1. ordered Cd₀.₅Zn₀.₅Sn₀.₅Ge₀.₅O₃ (R3, No. 146), shear strain of +5.4% between the [0001] and [11̄00] directions: SevenNet-l3i5 (machine-learned potential) total energy per atom referenced to zero strain 2.286 meV/atom, shear stress 1.145 GPa
2. SbBiSe2Te (R3m): r2SCAN+D3(BJ) effective mass of electrons 0.22 m₀
3. MgGa₂P₂ (R3̄m, No. 166): WC (remark: without LO-TO splitting) top zone-centre optical mode 319 cm⁻¹
4. ordered Ge₀.₇₅Si₀.₂₅ (P4̄m2, No. 115), under uniaxial strain of -1% in the [001] direction: PBEsol cell volume per atom 22.1 Å3/atom
5. ordered PtS₀.₅Se₁.₅ (P1, No. 1): PBE+D3(BJ) crystallographic density D_x 9.509 g/cm3, mean nearest-neighbor separation 2.466 Å
6. Sr₂MnReBi₄ (I4̄m2, No. 119): PBE (remark: doubtful) cell volume per atom 28.9 Å3/atom
7. gamma-GaSe (R3m), -1.5% biaxial strain in the (0001) plane: PBE+D3(BJ) (remark: without LO-TO splitting) top zone-centre optical mode 309 cm⁻¹ [experiment: unstrained GaSe (γ, R3m): highest zone-centre phonon = 307.4 cm⁻¹ (single crystal, 298 K, A1 mode, Raman scattering)]
8. TaWTe4 (P-6m2): rev-vdW-DF2 ΔE_f -0.17 eV atom⁻¹